DFT results

According to HSE06, wurtzite Ga0.75Sc0.25N with Gd on 2.08% of the cation sites (stress-free, one quasi-random Ga35Sc12GdN48 cell, single domain) (remark: not checked against measurements) has a stress-form piezoelectric constant (e33) of 1.51 C m⁻², a stress-form piezoelectric constant (e31) of -0.49 C m⁻², a stress-form piezoelectric constant (e15) of -0.27 C m⁻² and a piezoelectric stress constant e31,f of a clamped thin film of -1.17 C m⁻².
At the r2SCAN+rVV10 level, strontium- and zirconium-codoped wurtzite GaN, with 4.17% and 4.17% of cation sites occupied, respectively (0 GPa, Ga44Sr2Zr2N48 quasirandom supercell, single configuration, one polar domain) (remark: not checked against measurements) shows a stress-form piezoelectric constant (e33) of 0.98 C m⁻², a stress-form piezoelectric constant (e31) of -0.45 C m⁻², a stress-form piezoelectric constant (e15) of -0.33 C m⁻² and a piezoelectric stress constant e31,f of a clamped thin film of -0.75 C m⁻².
According to PBEsol, wurtzite-type GaN ((0001) film with εxx = εyy = -1% in the film plane, single domain) (remark: not checked against measurements) has a stress-form piezoelectric constant (e33) of 0.65 C m⁻², a stress-form piezoelectric constant (e31) of -0.53 C m⁻², a stress-form piezoelectric constant (e15) of -0.35 C m⁻² and a piezoelectric stress constant e31,f of a clamped thin film of -0.69 C m⁻².
At the PBEsol level, wurtzite AlN with Be on 6.25% of the cation sites and compensating vacancies on 2.08% of the N sites (stress-free, one quasi-random Al45Be3N47 cell, single domain) (remark: not checked against measurements) shows a stress-form piezoelectric constant (e33) of 1.61 C m⁻², a stress-form piezoelectric constant (e31) of -0.58 C m⁻², a stress-form piezoelectric constant (e15) of -0.31 C m⁻² and a piezoelectric stress constant e31,f of a clamped thin film of -1.09 C m⁻².